Formula, System, Functional, Remark, Result
acid hydrolysis of the Si–O bond in the SiO2 cluster model Si(OH)3-OSi(OH)2F by aqueous H3O⁺, "1 M etchant, 3 more waters treated explicitly, associative channel", PBE0-D3(BJ)/SMD//B3LYP-D4, "this method missed its lab check; a structure keeps a stray imaginary mode; probably too high, as the hydronium must stay beside the bond", "free energy of activation ΔG_act (25 °C, max. rise from reactants or any prior minimum) 89.7 kJ mol⁻¹; log10 of the Eyring rate constant per bond (s⁻¹) at 25 °C and 1 M etchant -2.9"
reaction Rh(acac)(cod)* → Rh(CH3C(O)CHC(CH2)O)(cod)* + H* on Rh(111) precovered with 10.2 Si per nm², "1.57 nm² cell, acac: acetylacetonate, cod: 1,5-cyclooctadiene", RPBE//rev-vdW-DF2, it binds differently on the clean surface, "change in apparent activation energy relative to the clean surface, both measured from the gas phase -1.07 eV"